Simulation summary

At the DFT-r2SCAN level, YPt6B2 [#191] shows a total DOS at the Fermi energy calculated with SOC of 0.32 per eV per atom and a spin-orbit-corrected cohesive energy E_coh of 5.98 eV per atom.
At the DFT-r2SCAN level, Ca5Ag4Sn [#123] shows a total DOS at the Fermi energy calculated with SOC of 0.64 per eV per atom.
At the DFT-r2SCAN level, Zr5AgPb3 [#193] shows a total DOS at the Fermi energy calculated with SOC of 0.82 per eV per atom.
According to DFT-r2SCAN, Sr2AgAu6Ge [#12] has a total DOS at the Fermi energy calculated with SOC of 0.33 per eV per atom.
According to DFT-r2SCAN, W3RuIr2 [#123] has a total DOS at the Fermi energy calculated with SOC of 0.60 per eV per atom and a spin-orbit-corrected cohesive energy E_coh of 7.10 eV per atom.
At the r2SCAN+rVV10 level, Y3BBi [#221] shows a total DOS at the Fermi energy calculated with SOC of 0.53 per eV per atom.
At the DFT-r2SCAN level, Co5PdPt2 [#139] shows a total DOS at the Fermi energy calculated with SOC of 0.94 per eV per atom.
At the DFT-r2SCAN level, Lu2Ir3Si5 [#72] shows a total DOS at the Fermi energy calculated with SOC of 0.31 per eV per atom and a spin-orbit-corrected cohesive energy E_coh of 6.05 eV per atom.
At the DFT-r2SCAN level, YHf2Ru3 [#123] shows a total DOS at the Fermi energy calculated with SOC of 0.30 per eV per atom and a spin-orbit-corrected cohesive energy E_coh of 6.44 eV per atom.
According to DFT-r2SCAN, ThCu4Si3 [#123] has a total DOS at the Fermi energy calculated with SOC of 0.25 per eV per atom.
According to DFT-r2SCAN, CoPtZn2 [#123] has a total DOS at the Fermi energy calculated with SOC of 0.29 per eV per atom and a spin-orbit-corrected cohesive energy E_coh of 3.47 eV per atom.
According to DFT-r2SCAN, La2AuZn3Ge4 [P-4m2] has a total DOS at the Fermi energy calculated with SOC of 0.19 per eV per atom.
At the DFT-r2SCAN level, TaW [#12] shows a total DOS at the Fermi energy calculated with SOC of 0.64 per eV per atom and a spin-orbit-corrected cohesive energy E_coh of 7.63 eV per atom.
At the DFT-r2SCAN level, Ta4NbB6 [#65] shows a total DOS at the Fermi energy calculated with SOC of 0.23 per eV per atom and a spin-orbit-corrected cohesive energy E_coh of 7.55 eV per atom.
At the r2SCAN+rVV10 level, Y8NiTe4Se3 [#166] shows a total DOS at the Fermi energy calculated with SOC of 0.35 per eV per atom.
At the DFT-r2SCAN level, CuMn3Sn2S8 [#160] shows a total DOS at the Fermi energy calculated with SOC of 0.34 per eV per atom.
According to DFT-r2SCAN, VFe14Ir [#65] has a total DOS at the Fermi energy calculated with SOC of 0.51 per eV per atom and a spin-orbit-corrected cohesive energy E_coh of 4.81 eV per atom.
According to DFT-r2SCAN, Sr2Pt4Sn3Si [P-4m2] has a total DOS at the Fermi energy calculated with SOC of 0.42 per eV per atom.
At the DFT-r2SCAN level, CaPt2Si3 [#12] shows a total DOS at the Fermi energy calculated with SOC of 0.21 per eV per atom and a spin-orbit-corrected cohesive energy E_coh of 5.12 eV per atom.
According to DFT-r2SCAN, Fe2Sb [#139] has a total DOS at the Fermi energy calculated with SOC of 0.44 per eV per atom.
According to r2SCAN+rVV10, CsRhPuS3 [#11] has a total DOS at the Fermi energy calculated with SOC of 0.61 per eV per atom.
According to DFT-r2SCAN, La2Au4ZnGe3 [#115] has a total DOS at the Fermi energy calculated with SOC of 0.36 per eV per atom.
At the DFT-r2SCAN level, Pu2AsS [R-3m] shows a total DOS at the Fermi energy calculated with SOC of 1.91 per eV per atom.
According to DFT-r2SCAN, Cr3Te2S2 [#12] has a total DOS at the Fermi energy calculated with SOC of 0.31 per eV per atom.